Relaxed structures from a DFT study of the aqueous oxidation of the Si-H bond of Si(SiH3)(OH)2-H (a cluster model of silicon) by H2O2 with NH3; 3 further explicit waters, its parts already together, multistep oxidation

They can include metastable forms and fragments. Learned potentials proposed many of the starting structures.

The reactants' complex (17 H, 1 N, 7 O and 2 Si atoms, singlet), relaxed in B3LYP-D4 in a continuum of water:
27
pbc="F F F"
O -0.553 1.754 0.469
Si 0.401 2.253 -0.726
O 1.753 1.291 -0.926
Si -0.75 2.321 -2.796
H 0.997 3.596 -0.45
O -2.009 -0.306 0.184
O -1.804 -0.686 -1.193
N 0.58 0.521 2.539
O -0.857 -1.924 2.01
O 0.857 -1.284 -1.316
O 1.453 -2.771 0.859
H -1.45 0.566 0.281
H 1.543 0.344 -1.107
H -2.216 2.543 -2.638
H -0.243 3.428 -3.661
H -0.575 1.063 -3.575
H -1.367 -1.428 1.315
H -0.851 -0.97 -1.222
H 1.587 0.397 2.39
H 0.151 1.08 1.718
H 0.432 1.01 3.427
H -1.504 -2.437 2.516
H 1.467 -3.727 0.699
H 1.104 -1.745 -2.132
H 1.129 -1.884 -0.57
H 0.603 -2.597 1.334
H 0.121 -0.409 2.569

The products' complex (17 H, 1 N, 7 O and 2 Si atoms, singlet), relaxed in B3LYP-D4 in a continuum of water:
27
pbc="F F F"
O 0.345 -0.698 -1.19
Si 0.457 0.887 -1.296
O -0.791 1.716 -0.582
Si 0.524 1.689 -3.505
H 1.932 0.96 1.278
O 1.747 0.634 2.191
O -1.988 -1.617 1.712
N 0.845 -1.901 1.141
O -2.072 -1.732 -0.989
O 1.881 1.339 -0.5
O -1.053 0.982 2.047
H -1.166 -1.309 -1.125
H -0.957 1.49 0.372
H -0.743 1.381 -4.228
H 1.633 1.055 -4.272
H 0.725 3.164 -3.577
H 1.35 -1.214 1.725
H -2.759 -2.005 2.152
H 1.374 -2.775 1.083
H 0.698 -1.461 0.169
H -0.086 -2.07 1.556
H -2.159 -1.684 0.734
H -2.702 -1.124 -1.404
H 2.096 2.285 -0.516
H 2.388 1.072 2.77
H -0.1 0.868 2.249
H -1.419 0.069 2.005

An intermediate (17 H, 1 N, 7 O and 2 Si atoms, singlet), relaxed in B3LYP-D4 in a continuum of water:
27
pbc="F F F"
O -0.719 0.568 -1.96
Si -0.916 -0.504 -0.579
O 0.691 -1.066 -0.689
Si -2.484 -1.979 -1.537
H -1.426 0.659 0.212
O -1.066 -1.262 1.147
O -0.439 -2.568 1.308
N 0.439 0.446 2.731
O -0.118 3.066 -1.114
O 2.922 0.492 -0.702
O 1.578 2.267 0.944
H -0.249 0.199 -2.722
H 0.851 -1.801 -0.073
H -2.646 -3.261 -0.787
H -3.84 -1.355 -1.588
H -2.14 -2.346 -2.942
H -0.149 -0.242 2.191
H -1.164 -3.187 1.108
H 0.946 2.611 0.268
H 0.841 1.162 2.07
H 1.202 -0.049 3.204
H 0.398 3.534 -1.788
H -0.317 2.176 -1.51
H -0.138 0.914 3.438
H 3.636 -0.04 -0.32
H 2.137 -0.111 -0.73
H 2.17 1.678 0.42
